DFT results

When Sr2ZrTiO6 (space group #127) is calculated with r2SCAN (remark: doubtful: it includes the strain energy of another functional's geometry), the relative energy E_rel (reference: I4/m ordering) is 2.892 meV/atom. When Sr2HfTiO6 (space group #127) is calculated with PBEsol, the relative energy E_rel (reference: I4/m ordering) is 0.183 meV/atom.